DFT results

According to RPBE, hcp Ru(0001) / 3.5 N atoms nm⁻² / hcp Ru(0001) (listed from the bottom up, close-packed rows parallel) (remark: the same calculation in r2SCAN missed its lab check; an idealized interface) has a separation energy per unit area at the weakest plane of 3.41 J/m2. At the GGA-PBEsol level, the (221)[1-10] Σ9 symmetric tilt grain boundary in fcc copper (remark: not checked against measurements) shows a separation energy of 2.78 J/m2. At the GGA-PBEsol level, the [001] symmetric tilt Σ25(430) grain boundary in fcc-Au (remark: not checked against measurements; may depend on the cell's size) shows a separation energy of 2.12 J/m2. At the r2SCAN meta-GGA level, the coincidence interface of Si-terminated CoSi2(111) with Al-terminated α-Al2O3(0001) (matched at 7:4 surface cells, rotated by 19.1°, Al2O3 strained by 4.5% and 4.5%) (remark: this method missed its lab check; an idealized interface; the partner is strained, as a thick film wouldn't be; a thicker oxide gives another form and work of separation) shows a work of separation with each face keeping its interfacial atoms of 0.87 J/m2. According to RPBE, the Σ43 (761)[-111] symmetric tilt grain boundary in fcc Al (remark: not checked against measurements; the work of separation may be too high) has a separation energy of 1.46 J/m2. At the RPBE level, the symmetric Σ19 [-111] (532) tilt boundary of BCC tungsten (remark: not checked against measurements) shows a separation energy of 4.62 J/m2. At the r2SCAN meta-GGA level, the Σ41 (443)[1-10] symmetric tilt grain boundary in CsCl-type RhAl (remark: not checked against measurements; a lower structure may exist) shows a separation energy of 3.12 J/m2. At the GGA-PBEsol level, the Σ25 (710)[001] symmetric tilt grain boundary in rock-salt TiN (remark: not checked against measurements) shows a separation energy of 1.44 J/m2.